DFT results

## monoclinic Ba₂MoSe₆W₅ (Pm, No. 6)
PBEsol results
alloy formation enthalpy from the P63/m parent compounds BaMo₃Se₃ and BaW₃Se₃: -1.072 meV atom⁻¹